First-principles data

Crystal  Symmetry  System  Functional  Result
ZnSr3O4  No. 221  -  rigid-ion Morse (force field)  K0 82 GPa
CrPCl  -  sheet, +3% uniaxial strain in its plane, at right angles to a shortest lattice vector, other dimensions held  DFT-PBEsol  highest spin moment of any atom 2.169 μ_B; strain-induced change in total energy 5.302 meV per atom; in-plane uniaxial stress (+ tensile, − compressive) 1.645 N/m
Hf2SrCaO6  No. 25  -  DFT-r2SCAN  theoretical bandgap energy 4.33 eV
rock salt BaTe  No. 225  ε_[001] = +2.4%, uniaxial  PBEsol0  theoretical Eg^dir 3.346 eV
Fe2PtNi  Cmmm  -1.5% biaxial strain in the (010) plane  DFT-PBEsol  N(E) within ~0.2 eV of EF 0.647 states/eV per atom; ⟨vF⟩ 4.113 10⁵ m/s; spin polarisation near the Fermi level -34.01 %; highest spin moment of any atom 2.646 μ_B; average of the two in-plane principal stresses (tension taken as positive) -5.797 GPa
NbZrCSi  No. 160  -  PET-OMAD-S (machine-learned potential)  modulus of rigidity (Hill average) 57.89 GPa; Hill Young's modulus EH 155.1 GPa; C11 255.5 GPa; C12 104.8 GPa; C13 120.5 GPa; C33 252.4 GPa
zinc blende BiGa  -  at a pressure of 1 GPa  PET-OMAD-S (machine-learned potential)  volume per atom 31.0 Å^3/atom
WO2Cl  P4/mmm  -  DFT-r2SCAN  N(E) within ~0.2 eV of EF 0.321 states/eV per atom; ⟨vF⟩ 6.491 10⁵ m/s
Ir2TiHfSi4  No. 6  ε_[010] = -1%, uniaxial  DFT-r2SCAN  volume per atom 14.7 Å^3/atom
NiMoSi  No. 216  -  rev-vdW-DF2  net magnetization 0.42 μB/atom
AlGa2N3  No. 44  +2% strain along the [010] axis, no transverse cell relaxation  DFT-PBEsol  lowest zone-center optical phonon frequency (negative if imaginary) 174.6 cm⁻¹; average ε∞ 5.527; n∞ (orientational average) 2.351
PbTaP2Cl  Ima2  -  PET-OMAD-S (machine-learned potential)  lowest zone-center optical phonon frequency (negative if imaginary) -99.25 cm⁻¹
Pb2Si2CGe3  Pm  -  PBE+D3  ΔHf 0.42 eV per atom
HfSSe  P3m1  -  PBE+D3(BJ)  volume per atom 22.9 Å^3/atom
GeV2C2Sn  No. 156  -  SCAN  N(E) within ~0.2 eV of EF 0.745 states/eV per atom
Cu2Ga  No. 139  -  DFT-PBEsol  N(E) within ~0.2 eV of EF 0.253 states/eV per atom; ⟨vF⟩ 10.69 10⁵ m/s; C11 132.1 GPa; C12 138.3 GPa; C13 123.0 GPa; C33 195.9 GPa